{"formula": "C14 CeOs2", "sg": "P63/mmc", "xc": "DFT-r2SCAN", "ΔE_f [eV per atom]": -0.24}
{"formula": "TcW₁₈Zn₁₇N₃₆", "sg": "No. 8", "xc": "DFT-r2SCAN", "ΔE_f [eV per atom]": -0.38}
{"formula": "In2SnS", "sg": "I-42d", "xc": "r2SCAN+rVV10", "ΔE_f [eV per atom]": -0.29}
{"formula": "AuK₂As", "sg": "No. 63", "xc": "DFT-r2SCAN", "ΔE_f [eV per atom]": -0.63}
{"formula": "GeSbSe", "sg": "No. 12", "xc": "r2SCAN+D4", "ΔE_f [eV per atom]": -0.10}
{"formula": "NaTiO(BO3)", "sg": "Pnma", "xc": "DFT-r2SCAN", "ΔE_f [eV per atom]": -2.77}
{"formula": "AgOCN", "sg": "P21/m", "observed": "formation enthalpy -22.8 kcal/mol (cyanate, 298 K)", "xc": "r2SCAN+rVV10", "ΔE_f [eV per atom]": -0.29}
{"formula": "SnCu₆Pd₁₂", "sg": "No. 148", "xc": "DFT-r2SCAN", "ΔE_f [eV per atom]": -0.16}